We ran r2SCAN+rVV10 with spin–orbit coupling on Ta_W+V_Se defect complex in free-standing 2H-WSe2 single layer (remark: a carrier spreads over the cell; such values missed their lab check) and found that its (0/−1) CTL above the VBM is 0.36 eV, its (0/−1) CTL below the CBM is 1.06 eV and its vacuum-referenced (0/-1) charge transition level is -4.73 eV.

When amorphous gallium zinc oxide (Ga:Zn = 1:5 in atomic ratio) with interstitial oxygen (at a site where it rests at charge 0 as a peroxide ion, with O bonded to Zn at 1.94 Å, Zn at 2.00 Å, and O bonded to Zn at 1.96 Å, Zn at 1.97 Å) is calculated with r²SCAN (remark: a learned potential made the glass; not checked against measurements, and a related check on crystals missed; one site in one model), the (0/−2) CTL above the VBM is 0.48 eV.

We ran r2SCAN with HSE06 band edges on Ru on Nb's site in B-Nb2O5 (space group C2/c) (remark: less sure for a partly filled d or f shell; the host's gap is unsure) and found that its (+1/0) CTL above the VBM is 1.52 eV, its (+1/0) CTL below the CBM is 2.54 eV, its (0/−1) CTL above the VBM is 2.64 eV, its (0/−1) CTL below the CBM is 1.42 eV, its (−1/−2) CTL above the VBM is 3.08 eV and its (−1/−2) CTL below the CBM is 0.98 eV.

When interstitial F in monoclinic ZrO2 (space group P21/c) is calculated with DD-RSH-CAM (remark: a lower state may be missing; the guest may have taken a host atom's site; this method missed its lab check), the (+3/+1) CTL above the VBM is 1.51 eV, the (+3/+1) CTL below the CBM is 4.78 eV, the (+1/−1) CTL above the VBM is 2.61 eV and the (+1/−1) CTL below the CBM is 3.68 eV.

We ran G₀W₀@r2SCAN + r2SCAN relaxation energies on P incorporated on the B sublattice in cubic BN (remark: an unsure finite-size correction; the host's gap may be too narrow; not converged with the cell's size; not checked against measurements) and found that its (+2/+1) CTL above the VBM is 4.75 eV.

When Cu on Ga's site in wurtzite GaN (space group P63mc) (net spin 1 μB at charge -1 and 0 μB at charge -2) is calculated with HSE06, the (−1/−2) CTL above the VBM is 2.90 eV and the (−1/−2) CTL below the CBM is 0.31 eV.

When V_S in free-standing single-layer GeS, puckered structure is calculated with r2SCAN+rVV10 with spin–orbit coupling (remark: an unsure charge correction; such values missed their lab check), the (+2/+1) CTL above the VBM is -0.75 eV, the (+2/+1) CTL below the CBM is 2.71 eV, the vacuum-referenced (+2/+1) charge transition level is -6.09 eV, the (−1/−2) CTL above the VBM is 2.40 eV, the (−1/−2) CTL below the CBM is -0.45 eV and the vacuum-referenced (-1/-2) charge transition level is -2.93 eV.

We ran r2SCAN+rVV10 on r2SCAN geometries on an extra Rh atom in hydrogenated amorphous silicon nitride (SiN:H) with 20% H (mean over cells' lowest sites) (remark: not checked against measurements; the glass is a bond-switching model) and found that its (+1/−1) CTL above the VBM is 1.82 eV.

Measurements on ZnO (P63mc) find a defect level above the valence band of 300 meV (for Li, acceptor, Li on Zn site, approximate). We ran r2SCAN with HSE06 band edges + a polaron self-interaction correction on Li incorporated on the Zn sublattice in B4 ZnO (remark: may be too deep; the host's gap may be too narrow; this method missed its lab check) and found that its (0/−1) CTL above the VBM is 0.37 eV and its (0/−1) CTL below the CBM is 2.18 eV.

We ran HSE06 on a missing Ga atom in β-Ga2O3 (on the Ga site with 4 O neighbours at a mean 1.84 Å, net spin 1 μB at charge -2 and 0 μB at charge -3, in a metastable form at charge -3) (remark: one charge is never the lowest (negative U); an unsure charge correction) and found that its (−2/−3) CTL above the VBM is 2.33 eV and its (−2/−3) CTL below the CBM is 1.88 eV.

We ran HSE06 on Pt incorporated on the Hf sublattice in ordered Hf0.5Zr0.5O2 (space group Pc) (net spin 1 μB at charge -1 and 0 μB at charge -2, in a metastable form at charge -1) and found that its (−1/−2) CTL above the VBM is 2.03 eV and its (−1/−2) CTL below the CBM is 3.58 eV.

We ran G₀W₀@r2SCAN + r2SCAN relaxation energies on Mg in an interstitial position in beta-Si3N4 (space group P63/m) (remark: a lower state may be missing; the host's gap may be too narrow; not converged with the cell's size; not checked against measurements) and found that its (+2/+1) CTL above the VBM is 4.66 eV and its (+1/0) CTL above the VBM is 4.73 eV.

We ran DD-RSH-CAM on As on O's site in HfO2 (space group P42/nmc) (remark: this method missed its lab check) and found that its (+5/+1) CTL above the VBM is 4.10 eV, its (+5/+1) CTL below the CBM is 3.21 eV, its (+1/−1) CTL above the VBM is 4.24 eV and its (+1/−1) CTL below the CBM is 3.08 eV.

When monolayer penta-PdS2 (free-standing) containing O_S is calculated with r2SCAN+rVV10 (remark: such values missed their lab check), the (+1/0) CTL above the VBM is -0.39 eV, the (+1/0) CTL below the CBM is 1.83 eV, the vacuum-referenced (+1/0) charge transition level is -6.14 eV, the (0/−1) CTL above the VBM is 1.78 eV, the (0/−1) CTL below the CBM is -0.34 eV and the vacuum-referenced (0/-1) charge transition level is -3.98 eV.

Experiment gives Si (Fd-3m) a defect level above the valence band of 0.26 eV (for Ru, donor, interstitial (uncertain)) and a defect level above the valence band of 0.26 eV (for Ru, donor, probably interstitial, activation energy). We ran r2SCAN with HSE06 band edges on Ru in an interstitial position in diamond cubic Si (remark: a lower state may be missing; less sure for a partly filled d or f shell) and found that its (+1/0) CTL above the VBM is 0.28 eV and its (+1/0) CTL below the CBM is 0.87 eV.

In the lab, ZnSe (F-43m) shows a defect level above the valence band of 1.85 eV (for Ni, single acceptor (0/-)) and a defect level above the valence band of 1.85 eV (for Ni, acceptor (-/0), substitutional on cation site). We ran r²SCAN on Ni on Zn's site in zinc-blende ZnSe (space group F-43m) (net spin 2 μB at charge 0 and 1 μB at charge -1) (remark: this method missed its lab check) and found that its (0/−1) CTL above the VBM is 1.51 eV and its (0/−1) CTL below the CBM is 0.36 eV.

When S on O's site in ferroelectric LiTaO3 (space group R3c) is calculated with DD-RSH-CAM, the (+4/+2) CTL above the VBM is 3.16 eV, the (+4/+2) CTL below the CBM is 3.46 eV, the (+2/0) CTL above the VBM is 3.49 eV and the (+2/0) CTL below the CBM is 3.13 eV.

When C in an interstitial position in Ta3N5 (space group Cmcm) is calculated with r2SCAN with HSE06 band edges (remark: a lower state may be missing), the (+4/+2) CTL above the VBM is 1.74 eV, the (+4/+2) CTL below the CBM is 0.53 eV, the (+2/−2) CTL above the VBM is 1.80 eV and the (+2/−2) CTL below the CBM is 0.47 eV.

When interstitial O in wurtzite AlN (space group P63mc) (in its lowest form at each charge) is calculated with HSE06 (remark: the same atoms are lower as another defect; not checked against measurements), the (+1/0) CTL above the VBM is 1.08 eV, the pressure coefficient of the (+1/0) transition level relative to the valence band maximum is -8 meV/GPa and the shift per unit pressure of the (+1/0) trap depth measured from the conduction band edge, EC − ET is 52 meV/GPa.

When Cd on C's site in 4H-SiC (space group P63mc) (on the 2b site with 4 Si neighbours at a mean 1.88 Å) is calculated with r2SCAN with HSE06 band edges (remark: the host's gap may be too narrow), the (+2/+1) CTL above the VBM is 1.55 eV, the (+2/+1) CTL below the CBM is 1.59 eV, the (+1/0) CTL above the VBM is 1.97 eV, the (+1/0) CTL below the CBM is 1.17 eV, the (0/−1) CTL above the VBM is 2.75 eV and the (0/−1) CTL below the CBM is 0.39 eV.

When Fe on Mo's site in 3R-MoS2 (space group R3m) is calculated with r2SCAN+rVV10 with HSE06 band edges (remark: less sure for a partly filled d or f shell; this method missed its lab check), the (+1/0) CTL above the VBM is 0.23 eV, the (+1/0) CTL below the CBM is 1.20 eV, the (0/−1) CTL above the VBM is 0.66 eV and the (0/−1) CTL below the CBM is 0.77 eV.

We ran dielectric-dependent range-separated hybrid r2SCAN on silver ad-atom on a single freestanding sheet of 2H-phase WS2 (remark: a charge is only barely stable; such values missed their lab check) and found that its (0/−1) CTL above the VBM is 2.87 eV, its (0/−1) CTL below the CBM is 0.06 eV and its vacuum-referenced (0/-1) charge transition level is -3.56 eV.

When interstitial O in amorphous In-Ga-Zn-O with an In:Ga:Zn atomic ratio of 10:1:1 (at a site where it rests at charge 0 as a peroxide ion, with O bonded to Ga at 1.86 Å, In at 2.40 Å, and O bonded to Zn at 2.19 Å, In at 2.20 Å, In at 2.22 Å) is calculated with HSE06 (remark: a learned potential made the glass; not checked against measurements, and a related check on crystals missed; one site in one model), the (0/−2) CTL above the VBM is 1.31 eV.

When Cr on Al's site in ScAl7N8 (space group Cm) (an ordered alloy, on the 2a site with 4 N neighbours at a mean 1.91 Å) is calculated with DD-RSH-CAM (remark: less sure for a partly filled d or f shell; this method missed its lab check), the (+1/0) CTL above the VBM is 2.35 eV, the (+1/0) CTL below the CBM is 3.66 eV, the (0/−1) CTL above the VBM is 3.76 eV, the (0/−1) CTL below the CBM is 2.26 eV, the (−1/−2) CTL above the VBM is 5.53 eV and the (−1/−2) CTL below the CBM is 0.49 eV.